Computed values

HSE06 (relaxed in HSE06) run on O-site N dopant in amorphous InGaZnO (In/Ga/Zn = 1/2/1), fourfold O site in the pristine host, with Zn at 1.99 Å, In at 2.16 and 2.23 Å, and Ga at 2.18 Å (remark: a learned potential made the glass; not checked against measurements, and a related check on crystals missed; one site in one model) finished: effective correlation energy U = 1.43 eV
HSE06 run on near-interface Si vacancy at SiO2 on Si(001) (model 3), site with 4 bonded Si neighbours, 2.0 Å into Si from interface 2 (remark: one site in one model; the defect moves or rebonds away from this site; includes a wider rearrangement of the stack; not converged with the cell's size; this method missed its lab check) finished: effective correlation energy U (charge 0) = 2.96 eV, effective correlation energy U (charge -1) = -0.07 eV
HISS run on an O vacancy near the interface of amorphous ZrO2 on amorphous Al2O3, 4.2 Å into the amorphous ZrO2 from interface 1, at a site bonded to 3 Zr (remark: one site in one model; the same calculation in HSE06 missed its lab check) finished: effective correlation energy U (charge 0) = 0.39 eV, effective correlation energy U (charge -1) = 0.19 eV
HISS run on O vacancy near the interface of SiO2 on Si0.75Ge0.25(001) strained to Si, within a-SiO2, 0.7 Å beyond interface 2, first shell of 2 Si (remark: one site in one model; the same calculation in HSE06 missed its lab check) finished: effective correlation energy U (charge +1) = -1.33 eV
r2SCAN run on O vacancy near the SiO2/polar-GaN interfaces, 3.6 Å from the Ga-face GaN (0001) interface (interface 1) into the amorphous SiO2, bonded to 2 Si (remark: one site in one model; a nearby site is lower; a lower state of another sort isn't counted; not converged with the cell's size; the same calculation in HSE06 missed its lab check) finished: effective correlation energy U (charge +1) = -0.35 eV
r2SCAN run on an N vacancy near the interface of Si3N4 on the polar faces of Al0.25Ga0.75N, 1.4 Å into the amorphous Si3N4 from interface 2, the N face, (000-1), of Al0.25Ga0.75N against Si3N4, at a site bonded to 3 Si (remark: one site in one model; not converged with the cell's size; the same calculation in HSE06 missed its lab check) finished: effective correlation energy U (charge 0) = -0.99 eV
HSE06 run on interstitial H near the interfaces of Hf0.5Zr0.5O2 on an interfacial SiO2 layer on Si(001), d = 1.0 Å into Si from interface 1, upper SiO2/Si(001) face, 2-fold Si coordination for q = +1, 1-fold for q = -1 (remark: one site in one model; a lower state of another sort isn't counted; not converged with the cell's size; its depth differs with its charge; this method missed its lab check) finished: effective correlation energy U (charge 0) = -0.70 eV
HISS run on C on Si's site near the interface of SiO2 on 4H-SiC(1-100), 2.8 Å into the 4H-SiC from interface 1, at a site bonded to 4 C (remark: one site in one model; not converged with the cell's size; the same calculation in HSE06 missed its lab check) finished: effective correlation energy U (charge -1) = 0.04 eV
r2SCAN run on an interstitial O2 molecule in amorphous In-Ga oxide (In:Ga = 1:2), at a site beside a void where it rests at charge 0 as a triplet O2 molecule, with O bonded to no metal, and O bonded to no metal (remark: a learned potential made the glass; not checked against measurements, and a related check on crystals missed; one site in one model; includes a lasting rearrangement of the glass) finished: effective correlation energy U = 0.12 eV
TASK run on O vacancy in the vicinity of the a-InGa3Zn2O8/a-Al2O3 interface, within a-Al2O3, 3.1 Å beyond interface 2, first shell of 3 Al (remark: one site in one model; a lower structure may be missing; the same calculation in HSE06 missed its lab check) finished: effective correlation energy U (charge +1) = -0.43 eV
HSE06 run on O interstitial in amorphous Ga-Zn-O (Ga:Zn = 1:5), site with a peroxide configuration at q = 0, O–Ga = 1.94 Å and O–Zn = 2.05, 2.23 Å on one O, O–Zn = 1.97, 2.14 Å on the other (remark: a learned potential made the glass; not checked against measurements, and a related check on crystals missed; a single hole may be bound too weakly; one site in one model; a lower form of another sort isn't counted) finished: effective correlation energy U = -0.69 eV
HISS run on interstitial O in amorphous Ga-Zn oxide (Ga:Zn = 2:1), at a site where it rests at charge 0 as a peroxide ion, with O bonded to Zn at 1.94 Å, Ga at 2.20 Å, and O bonded to Ga at 1.90 Å, Zn at 2.00 Å (remark: a learned potential made the glass; not checked against measurements, and a related check on crystals missed; a single hole may be bound too weakly; one site in one model) finished: effective correlation energy U = -0.86 eV
HSE06 (relaxed in HSE06) run on peroxide defect formed by hole self-trapping (charge state +2) in amorphous In-Ga-Zn-O (In:Ga:Zn = 5:1:6), in a few-Å radius around a VBM O site, initial first shell: 4 Zn at 1.89, 1.93, 1.95, 2.04 Å (remark: a learned potential made the glass; not checked against measurements, and a related check on crystals missed; one site in one model) finished: effective correlation energy U = -0.96 eV
DD-PBE0 run on peroxide defect formed by hole self-trapping (charge state +2) in amorphous In-Ga-Zn-O (In:Ga:Zn = 5:1:3), within a few Å of an O site at the valence band maximum, originally coordinated to one Zn (1.89 Å) and three In (2.07, 2.24, 2.24 Å) (remark: a learned potential made the glass; not checked against measurements, and a related check on crystals missed; a single hole may be bound too weakly; one site in one model) finished: effective correlation energy U = -0.54 eV
TASK run on an O vacancy near the interface of amorphous Al2O3 on amorphous InGaZn4O7, 1.4 Å into the amorphous InGaZn4O7 from interface 2, at a site bonded to 2 In + 2 Zn (remark: one site in one model; not converged with the cell's size; a lower structure may be missing; the same calculation in HSE06 missed its lab check) finished: effective correlation energy U (charge +1) = -0.58 eV
DD-PBE0 run on N on O's site in amorphous In-Zn oxide (In:Zn = 1:1), at an O site originally bonded to Zn at 1.95 Å, In at 2.05 Å, In at 2.11 Å (remark: a learned potential made the glass; not checked against measurements, and a related check on crystals missed; a single hole may be bound too weakly; one site in one model) finished: effective correlation energy U = -0.57 eV
r2SCAN run on N dopant at the O site of amorphous Ga-Zn-O with cation ratio Ga:Zn = 5:1, O site, originally CN = 3 with r(O–Ga) = 1.82, 1.84, 1.95 Å (remark: a learned potential made the glass; not checked against measurements, and a related check on crystals missed; a single hole may be bound too weakly; one site in one model; may include the glass's own relaxation; includes a lasting rearrangement of the glass) finished: effective correlation energy U = -0.61 eV
HISS run on peroxide defect formed by hole self-trapping (charge state +2) in amorphous In-Ga-Zn-O (In:Ga:Zn = 2:1:1), within a few Å of a VBM O site, initial bond lengths: O–Ga 1.88 Å, O–Zn 1.88 and 1.91 Å (remark: a learned potential made the glass; not checked against measurements, and a related check on crystals missed; a single hole may be bound too weakly; one site in one model) finished: effective correlation energy U = -1.09 eV
HSE06 run on self-trapped holes (a peroxide at charge +2) in amorphous In-Ga-Zn oxide (In:Ga:Zn = 1:3:6), on atoms within a few Å of an O site at the top of the valence band, originally bonded to Zn at 1.93 Å, Zn at 2.02 Å, Zn at 2.03 Å, Zn at 2.13 Å (remark: a learned potential made the glass; not checked against measurements, and a related check on crystals missed; a single hole may be bound too weakly; one site in one model; includes a lasting rearrangement of the glass; a lower form of another sort isn't counted) finished: effective correlation energy U = -0.93 eV
r2SCAN run on an interstitial O2 molecule in amorphous In-Ga-Zn oxide (In:Ga:Zn = 3:2:1), at a site beside a void where it rests at charge 0 as a triplet O2 molecule, with O bonded to In at 2.63 Å, and O bonded to no metal (remark: a learned potential made the glass; not checked against measurements, and a related check on crystals missed; one site in one model) finished: effective correlation energy U = 0.67 eV
r2SCAN run on O vacancy in the vicinity of the a-SiO2/a-Al2O3 interface, within a-Al2O3, 2.1 Å beyond interface 2, first shell of 3 Al (remark: one site in one model; includes a wider rearrangement of the stack; not converged with the cell's size; a lower structure may be missing; the same calculation in HSE06 missed its lab check) finished: effective correlation energy U (charge +1) = -1.08 eV
HISS run on regular O atom (as a self-trapping site) near the interface of amorphous HfO2 on amorphous In3GaZn2O8, within a-HfO2, 6.2 Å beyond interface 2, first shell of 2 Hf (remark: one site in one model; the same calculation in HSE06 missed its lab check) finished: effective correlation energy U (charge +1) = -0.59 eV
HISS run on H_i in the interfacial region of Al2O3 on Si(001), 7.9 Å into the Si from interface 2, the lower (001) face of Si against Al2O3, bonded to 2 Si at charge +1, bonded to 1 Si at charge -1 (remark: one site in one model; the same calculation in HSE06 missed its lab check) finished: effective correlation energy U (charge 0) = -0.06 eV
HSE06 run on peroxide defect formed by hole self-trapping (charge state +2) in amorphous In-Ga-Zn-O (In:Ga:Zn = 4:1:1), within a few Å of a VBM O site, initial bond lengths: O–Zn 1.98 Å, O–In 2.05 and 2.13 Å (remark: a learned potential made the glass; not checked against measurements, and a related check on crystals missed; a single hole may be bound too weakly; one site in one model) finished: effective correlation energy U = -1.54 eV